First-principles data

crystal  space group  system  functional  remark  result
Co_Mo substitutional defect at the (114) symmetric [1-10]-tilt grain boundary in C11b MoSi2  -  one segregated atom for every 0.81 nm² of boundary  r²SCAN  not checked against measurements  segregation energy from a substitutional site in bulk MoSi2 (negative if bound) (most stable site) -1.74 eV
HCHO on the (111) surface of iridium precovered with 2.9 PF3 species per nm²  -  surface cell area 1.03 nm²  rev-vdW-DF2  this method missed its lab check on clean surfaces; an adsorbed state may be short-lived  change in adsorption energy from the clean surface (positive if weaker) 0.00 eV
Tb-substituted m-phase ZrO2 (P21/c) with a Tb cation fraction of 12.5% and a compensating O-vacancy fraction of 3.12%  -  stress-free, Zr28Tb4O62 SQS supercell, one configuration  r2SCAN+rVV10  -  mean Born effective charge of Tb 3.99 e; mean Born effective charge of Zr 5.24 e; mean Born effective charge of O -2.62 e
ring scission of cyclo[C(CH)CCCHCH]* giving the open chain CHC(C)CHCHC* on Al-terminated Ni2Al3(10-11)  -  -  optB88-vdW//rev-vdW-DF2  the same calculation in rev-vdW-DF2 missed its lab check; the saddle has no imaginary mode on a rigid slab; the barrier may be too low, as DFT didn't follow the whole path  activation barrier from the adsorbed reactant 1.27 eV
amorphous Ga-Zn mixed oxide with a molar Ga-to-Zn ratio of 2:1  -  O atom (bonded to 3 Ga at 1.86 to 1.90 Å), quenched structure 7, no defects  LAK on r2SCAN geometries  such values missed their lab check; a learned potential made the glass  quadrupole coupling C_Q of ¹⁷O 5.32 MHz
elementary step Al(CH3)3* → Al(CH3)2* + CH3* on NiAl(110) (Al/Ni termination) precovered with 3.2 CH2CHCH2 per nm²  -  surface cell area 0.94 nm²  RPBE//rev-vdW-DF2  this method puts whole depositions too far uphill  reaction energy (each species adsorbed separately) -0.25 eV
P on Si's site with added H near the SiO2/Si(001) interface, model 3  -  distance from interface 1 into the Si: 0.3 Å  r²SCAN  one site in one model; the passivant doesn't stay bonded at the defect; not checked against measurements  passivation reaction energy (negative if exothermic) exchanging atoms with H2 molecules (Fermi level at mid-gap of Si) -1.20 eV
InAl3As4  P-43m  P on Al's site, an ordered alloy, with the pure elements as reservoirs  rev-vdW-DF2 with HSE06 band edges  not checked against measurements  formation energy with Fermi level in mid gap 2.79 eV; most stable charge with Fermi level in mid gap 0.00 e